Task: estimate the optB88-vdW//rev-vdW-DF2 result for CH2C adsorbed on the (110) facet of Mo3Si with Si as the terminating layer (remark: the same calculation in rev-vdW-DF2 missed its lab check).
Answer: formation energy with CH4(g) and H2(g) as reference states 2.15 eV

Q: What does HSE06 (relaxed in HSE06) give for N_O in low-density a-InGaZnO4 (4.75 g/cm³) (at an O site originally bonded to Ga at 1.80 Å, Zn at 1.91 Å, Zn at 2.10 Å, Fermi level at the conduction band minimum, against ½N2 and ½O2) (remark: a learned potential made the glass; not checked against measurements, and a related check on crystals missed; one site in one model)?
A: The formation energy of the defect in the +1 charge state is 5.90 eV, the formation energy of the defect in the 0 charge state is 4.45 eV and the formation energy of the defect in the -1 charge state is 3.89 eV.

Q: What does rev-vdW-DF2 give for the cyclo[C(CH2CH3)CH2CH2CHCH] ring on Ni-terminated Ni2Si(100), δ phase, axes ordered b < a < c (remark: this method missed its lab check)?
A: The formation energy with CH4(g) and H2(g) as reference states is 4.88 eV.

Task: estimate the optB88-vdW//rev-vdW-DF2 result for Mo(CO) on N-precovered Mo(321) (10.8 N/nm²) (1.11 nm² cell) (remark: the same calculation in rev-vdW-DF2 missed its lab check on clean surfaces; the surface itself rearranges; the layer has a lower arrangement that the search missed; the search may have missed a lower arrangement of the layer).
Answer: reaction energy to form it from solid molybdenum and gaseous CH4, H2O and H2 0.62 eV and ΔΔE_ads vs. clean surface (positive = weaker binding) -0.23 eV

Task: estimate the rev-vdW-DF2 result for Al(CH3)Cl adsorbed on the (110) facet of Al3Ti with Al as the terminating layer (remark: this method missed its lab check).
Answer: reaction energy to form it from solid aluminum and gaseous CH4, HCl and H2 -1.67 eV

Task: estimate the RPBE//rev-vdW-DF2 result for CH2CHCH on the Al/Ir-terminated (110) surface of IrAl (remark: the same calculation in rev-vdW-DF2 missed its lab check).
Answer: formation energy with CH4(g) and H2(g) as reference states 3.81 eV

Task: estimate the optB88-vdW//rev-vdW-DF2 result for atomic Ni adsorbed on Al/Ni-terminated NiAl(110) (remark: the same calculation in rev-vdW-DF2 missed its lab check).
Answer: formation energy, Ni(s) reference 0.92 eV

Q: What does RPBE//rev-vdW-DF2 give for adsorbed CH2CHCH2 on Ir(211) (remark: the same calculation in rev-vdW-DF2 missed its lab check)?
A: The formation energy with CH4(g) and H2(g) as reference states is 1.87 eV.

Q: What does RPBE//rev-vdW-DF2 give for BBB adsorbed on Si-terminated MnP-type RhSi(011) (axes b < a < c) (remark: the same calculation in rev-vdW-DF2 missed its lab check)?
A: The formation energy with BH3(g) and H2(g) as reference states is -0.72 eV.

Task: estimate the r²SCAN+rVV10//rev-vdW-DF2 result for Ru(cyclo[CCHCHCHCHCH])(chd) adsorbed on Ru(10-11) (chd: 1,3-cyclohexadiene) (remark: the same calculation in rev-vdW-DF2 missed its lab check).
Answer: energy of formation from Ru(s), CH4(g) and H2(g) 10.44 eV

Task: estimate the rev-vdW-DF2 result for surface-bound SiF2N(CH3)2 on IrSi (011) in the b < a < c axis setting, Si-terminated (remark: this method missed its lab check).
Answer: formation energy with gas-phase CH4, NH3, SiH4, HF and H2 molecules as reference -3.55 eV

Task: estimate the rev-vdW-DF2 result for Mo(CH3C(CH2)(CH3)N) adsorbed on Si-terminated hexagonal MoSi2(10-11) (remark: this method missed its lab check).
Answer: reaction energy to form it from solid molybdenum and gaseous CH4, NH3 and H2 2.67 eV

Q: What does r2SCAN meta-GGA give for the Cl_O defect in a-In-Ga-Zn-O with a cation ratio of In:Ga:Zn = 1:1:4 (at an O site originally bonded to Ga at 1.84 Å, Zn at 1.99 Å, In at 2.18 Å, Zn at 2.25 Å, Fermi level at the conduction band minimum, against ½Cl2 and ½O2) (remark: a learned potential made the glass; not checked against measurements; one site in one model)?
A: The formation energy of the defect in the +1 charge state is 1.72 eV.

Q: What does DD-PBE0 give for the N_O defect in a-In-Ga-Zn-O with a cation ratio of In:Ga:Zn = 2:1:3 (at an O site originally bonded to Ga at 1.86 Å, Zn at 1.99 Å, Zn at 2.07 Å, In at 2.24 Å, Fermi level at the conduction band minimum, against ½N2 and ½O2) (remark: a learned potential made the glass; not checked against measurements, and a related check on crystals missed; one site in one model)?
A: The formation energy of the defect in the +1 charge state is 6.16 eV and the formation energy of the defect in the -1 charge state is 3.03 eV.

Task: estimate the r2SCAN meta-GGA result for an O vacancy near the interface of amorphous HfO2 on amorphous InGa3Zn2O8 (6.3 Å into the amorphous InGa3Zn2O8 from interface 1, at a site bonded to 2 Ga + 1 In, Fermi level at the VBM of amorphous InGa3Zn2O8, against O2 molecules) (remark: one site in one model; a nearby site is lower; a lower state of another sort isn't counted; a lower structure may be missing; not checked against measurements).
Answer: formation energy, charge state +2 1.51 eV

Task: estimate the optB88-vdW//rev-vdW-DF2 result for cyclo[CH2CHCHCHCHCH] adsorbed on Ni(111) (remark: the same calculation in rev-vdW-DF2 missed its lab check).
Answer: formation energy with CH4(g) and H2(g) as reference states 4.81 eV